Compound & Symmetry & Method & Mean density of states in a window of roughly ±0.4 eV centred on EF [states/eV per atom] & Hill shear modulus [GPa] & Polycrystalline Young's modulus (Hill) [GPa] & Elastic stiffness c11 [GPa] & Elastic stiffness c12 [GPa] & Elastic stiffness c44 [GPa] \\
\hline
Cr4TaSc & F-43m, cubic & DFT-PBEsol & 0.660 & 77.27 & 206.7 & 305.3 & 164.9 & 82.38 \\